hexagonal Laves phase TaCr2(0001) surface, terminated by Ta over Cr and, on the other side, terminated by 3 Cr over Ta by DFT (r2SCAN) → average surface energy 3.68 J m⁻², mean direction-averaged surface stress (tensile positive) 3.7 N/m
rhombohedral CaBiO3(10-17) surface [R3, rhombohedral], terminated by CaO over O and, on the other side, terminated by Bi over O by DFT (r2SCAN) → average surface energy 0.81 J m⁻², mean direction-averaged surface stress (tensile positive) 0.8 N/m